compound & system & theory & remark & result \\
\hline
ZnF2(110) & ligand transfer F* + SiHCl(CH3)2 → Cl* + SiHF(CH3)2, which hands Cl to a top Zn atom (originally bonded to 5 F), 1.65 nm² cell & rev-vdW-DF2//r²SCAN+rVV10 & not checked against measurements & adsorption energy before reaction (negative if bound) -0.95 eV; energy change of reaction, separated reactants to products after desorption -0.46 eV; energy of the adsorbed product state with respect to the separated reactants -0.86 eV; ΔE_des of the gaseous product 0.40 eV; energy change of reaction at infinite separation of reactants and products, using the lowest-energy form of the surface found -0.65 eV \\
amorphous SiO2 surface with a coverage of 4.1 OH/nm² & etch step (*O)Si(OH)3 + H3PO4(g) → *OH + Si(OH)3(OPO(OH)2)(g) (H3PO4 breaking the last Si-O back bond; once the site has reacted with 2 H2O), at the Si that starts bonded to O at 1.61, O at 1.61, O at 1.63 and O at 1.65 Å, whose 1.63 Å bond breaks, 1.45 nm² cell & rev-vdW-DF2//r²SCAN+rVV10 & not checked against measurements; one patch of a glass that a learned potential made; one site of one small amorphous model; the surface is metastable, as it has a lower form & reactant adsorption energy (negative if bound) -1.52 eV; ΣE(isolated products) − ΣE(isolated reactants) 0.37 eV; energy change on forming the adsorbed products from the separated reactants -0.66 eV; desorption energy E_des of the volatile product 1.03 eV \\
(100)-oriented Si0.5Ge0.5 with a 2×1 surface whose dimer atoms each carry one H & etch step (*Si)Si(OH)3 + H2O(g) → *SiH + Si(OH)4(g) (H2O breaking the last Si-Si back bond; once the site has reacted with 2 H2O), at the Si that starts bonded to O at 1.63, O at 1.64, O at 1.65 and Si at 2.36 Å, whose 2.36 Å bond breaks, 1.22 nm² cell & HSE06-D3(BJ)//r²SCAN+rVV10 with a ωB97M-V cluster correction & not checked against measurements; one random arrangement of the alloy & reactant adsorption energy (negative if bound) -0.43 eV \\
β-Ga2O3(010), hydroxylated, terminal OH 5.8 nm⁻², bridging OH 5.8 nm⁻² & reaction O-H* + SiMe3(NMe2) → O-SiMe3* + HNMe2 (first ligand exchange), 1.37 nm² cell & HSE06-D3(BJ)//r²SCAN+rVV10 & not checked against measurements & adsorption energy before reaction (negative if bound) -0.97 eV; energy change on going from the separated reactants to the separated products -1.03 eV \\